PET-MAD-S 1.6 (machine-learned potential) gives ordered InAs₀.₅Sb₀.₅ (P4̄m2, no. 115) a bulk modulus of 49 GPa.
GFN1-xTB (tight binding) predicts that Sn₃SiGe₂ (Imm2, no. 44) (-2% (001) biaxial strain) has a cell volume per atom of 27.8 Å3/atom.